formula & case & method & remark & smallest pseudocubic lattice constant [Å] & middle pseudocubic lattice parameter [Å] & longest edge of the pseudocubic cell [Å] \\
\hline
t-HfO$_2$ (space group P42/nmc) with 12.5% Ta on the cation sublattice and 3.12% compensating cation vacancies per cation site & σ = 0, single SQS configuration, Hf$_{27}$Ta$_4$O$_{64}$ & DFT (LDA) & not checked against measurements; the tetragonal cell is distorted, and is tetragonal only on average & 4.997 & 5.009 & 5.119 \\